Simulation summary

1. Ga6NP2As3 (#156): MACE-MPA-0 (machine-learned potential) Voigt–Reuss–Hill shear modulus 29.36 GPa, E_VRH 77.76 GPa, elastic modulus C11 108.6 GPa, elastic modulus C12 64.33 GPa, elastic modulus C13 43.28 GPa, elastic modulus C33 145.0 GPa
2. Mg3Cd3S5Se (#156): r2SCAN meta-GGA average volume per atom 24.6 Å^3/atom
3. Mn2OS (#187), at 10 GPa: WC density of states N(E) averaged over approximately E_F ± 0.2 eV 0.610 states/eV per atom, mean magnitude of the group velocity on the Fermi surface 2.756 10⁵ m/s, DOS spin polarization near E_F -60.55 %, highest spin magnetic moment among all atomic sites 2.169 μ_B
4. WMoSSe3 (#156): GFN1-xTB (tight binding) (remark: doubtful: it relaxed to a cell whose proportions differ from the given one's by over 8%) directional harmonic mean hole mass ⟨1/m_h*⟩⁻¹ 0.685 m₀
5. BiAl3O6 (#146): DFT (PBE) theoretical smallest direct gap 2.815 eV
6. body-centered cubic V, at 3 GPa: WC density of states N(E) averaged over approximately E_F ± 0.2 eV 1.683 states/eV per atom, mean magnitude of the group velocity on the Fermi surface 4.157 10⁵ m/s
7. ordered AlP0.6As0.4 (#119): GFN1-xTB (tight binding) (remark: without LO-TO splitting) maximum zone-center phonon frequency (no LO-TO splitting) 425 cm-1
8. ordered Sn0.1Si0.4Ge0.5 (#44): HSE06@PBE (remark: doubtful: the step to a band edge, which was taken from another method's bands, may not hold here) theoretical band-gap energy 0.80 eV
9. MgBi (#187), +2% biaxial strain in the (0001) plane, other dimensions held: DFT-LDA (remark: without LO-TO splitting) maximum zone-center phonon frequency (no LO-TO splitting) 192 cm-1
10. GeBi2STe3, free-standing 2D crystal: DFT (PBEsol) (remark: doubtful: the gap is so narrow that the bands may be crossed or inverted) theoretical band-gap energy 0.06 eV
11. WMoSe2Te2 (#6), +1% uniaxial strain along [100]: rev-vdW-DF2 longest Se–X distance (X = first-shell neighbor) 2.689 Å, mean transverse normal strain -0.318 %
12. Ni4Bi3Sb (#187), -3% uniaxial strain along [1-100]: DFT (PBEsol) mean transverse normal strain 1.098 %
13. CaGe2SiS5 (#8): MACE-MPA-0 (machine-learned potential) lowest optical phonon frequency at Γ (imaginary shown as negative) -319.7 cm-1
14. ordered W0.25Mo0.75Se2 (#6): rev-vdW-DF2 density of states N(E) averaged over approximately E_F ± 0.4 eV 0.286 states/eV per atom
15. Cs2CuBiBr6 (Fm-3m): DFT (PBEsol) directional harmonic mean hole mass ⟨1/m_h*⟩⁻¹ 0.376 m₀
16. TaS2, free-standing 2D crystal, +0.8% biaxial strain in its plane: DFT (PBEsol) (remark: without LO-TO splitting) maximum zone-center phonon frequency (no LO-TO splitting) 391 cm-1